DFT-r2SCAN predicts that a (11-1)-oriented surface of CrTa17N9 (space group Cm, #8) has an E_surf of 3.02 J/m2.
DFT-r2SCAN gives B20 cobalt monogermanide (remark: the magnetic order is undecided) a maximum local magnetic moment of 0.50 μB, a volume magnetization μ0M of 0.00 T, a modulus of the electron spin polarization P(EF) of 0.00 % and an energy of the lowest non-ferromagnetic order relative to the ferromagnetic state of -2.6 meV per magnetic atom.